Calculated properties

crystal	symmetry	case	theory	remark	result
KFeAgF6	C2	(100) surface, 5.9 Å film	HSE06	-	ionisation energy 8.91 eV
AuAgS4	P2/c	Se substituting for S (site 1 of 2), 1 in 16	optB88-vdW	doubtful: it includes the strain energy of another functional's geometry	energy of substitution 0.20 eV
(100) tetragonal BaNbRhAs2 surface	I-4m2	6.1 Å slab	HSE06	-	work function Φ 3.44 eV
NiAgCu2Al6	P3m1	-	PBEsol	without LO-TO splitting	highest-frequency Γ mode without LO–TO splitting 367 cm⁻¹
(100) tetragonal HfNb4N5 surface	I4/m	3.5 Å slab	PBEsol+DMFT	-	maximum dynamically screened moment of a d shell in the paramagnetic state 0.067 μ_B; largest instantaneous d-shell magnetic moment 1.565 μ_B; ratio of the quasiparticle effective mass to the band mass 1.058
cubic Al4PN3	Pm-3m	-	vdW-DF3-opt2	-	cell volume per atom 10.5 Å^3/atom
CsCdN3O6	R3	neutral N interstitial, 33-atom cell	PBEsol	-	net spin magnetic moment per cell 1 μ_B; max. atomic spin moment ms 0.159 μ_B
monoclinic Ga4Al2PAs5	Pm	point defect Vac_Ga^{×} (site 2 of 4), supercell of 24 atoms	TASK	doubtful	net spin magnetic moment per cell 0.184 μ_B; max. atomic spin moment ms 0.037 μ_B